At the transition-state theory on r2SCAN+rVV10 level, Cu/Cu(111), single adatom at an A-type step with alternating Cu and Si edge atoms (remark: this method missed its lab check on barriers; the added element's arrangement is assumed; the prefactor is assumed, and may be tenfold off) shows a step-edge exchange rate per path for adatom descent at 25 °C of 2.7e+08 s⁻¹, a step-edge exchange rate per path for adatom descent at 100 °C of 1.6e+09 s⁻¹, a step-edge exchange rate per path for adatom descent at 250 °C of 1.3e+10 s⁻¹ and a step-edge exchange rate per path for adatom descent at 400 °C of 3.9e+10 s⁻¹.